According to r²SCAN, Br at a vacancy trap on the Ru sublattice of Ru2Al3 [I4/mmm] (Br next to 4 Ru and 5 Al, one Al atom moved from its own site to a site of Ru) has a shortest Br-Ru interatomic distance of 2.41 Å, a shortest Br-Al interatomic distance of 2.79 Å and an off-centre distance of bromine from the closest ideal aluminum site (vacated) of 0.11 Å.